{"compound": "tetragonal In2GeSe", "space_group": "I-42d, No. 122", "method": "DD-RSH-CAM with spin-orbit coupling", "theoretical band gap [eV]": 0.58}
{"compound": "tetragonal MgAl2SiN4 (102)", "space_group": "I-42m, No. 121", "method": "the study of adsorption in HSE06 (starting from r²SCAN+rVV10's structures)", "adsorption energy of CO by HSE06 [eV]": -1.32}
{"compound": "skutterudite Ge3Ir2S3", "method": "DFT-r2SCAN", "volume [Å³ per atom]": 18.1}
{"compound": "trigonal Ti6ON (11-22)", "space_group": "P-31c, No. 163", "method": "DFT-r2SCAN", "remark": "on (11−22), with the saddle 0.28 eV below the gas", "barrier to splitting gaseous H2 in r2SCAN [eV]": 0}